Computed values

Within BEEF-vdW, the (100) surface of Bi2 Ca2 S1 Sr2 (space group I4/mmm, tetragonal) (slab thickness = 5.2 Å) is found to have an electron affinity of 2.8 eV. The (112̄0) surface of Ba1 Bi1 Li1 (space group P6₃/mmc, hexagonal) (slab thickness = 9.9 Å) was studied in HSE, where its electron affinity equals 2.4 eV. The (001) surface of Ba1 Mg1 S2 (space group Pmmn, orthorhombic) (slab thickness = 9.4 Å) was studied in HISS, where its electron affinity equals 1.7 eV. Within GGA-PBEsol, the (112̄0) surface of Ca1 Hf1 O3 (space group R3̄, rhombohedral) (slab thickness = 11.0 Å) is found to have an electron affinity of 2.2 eV. A 2D sheet of ordered W₀.₆Mo₀.₄S₂ (space group Cm, monoclinic) (1L) was studied in N12, where its electron affinity equals 4.0 eV. A 2D sheet of ordered BiSbS₁.₅Te₁.₅ was studied in HSE, where its electron affinity equals 4.9 eV. Within r²SCAN, the (010) surface of Al1 Ga3 N6 Sc2 (space group Cmmm, orthorhombic) (slab thickness = 12.8 Å) is found to have an electron affinity of 3.0 eV. The (100) surface of ordered CdS₀.₂Se₀.₈ (space group I4̄m2, tetragonal) (slab thickness = 4.3 Å) was studied in HSE, where its electron affinity equals 3.5 eV. The (11-20) surface of CaHgI2 (space group R-3m) (19.7 Å film) was studied in GGA-PBEsol, where its electron affinity equals 2.6 eV. A (010) film of SrWO4 (about 12 Å thick (on the ordered crystal's own axes), with Se for the outermost O) was studied in WC, where its electron affinity equals 4.6 eV. Within r²SCAN, the (010) surface of LaTaN2O (space group Pbcm) (5.6 Å film) is found to have an electron affinity of 2.0 eV. Within r2SCAN+D4, the (112̄0) surface of Bi1 Cs1 S1 Te1 (space group R3m, rhombohedral) (slab thickness = 6.5 Å) is found to have an electron affinity of 3.4 eV.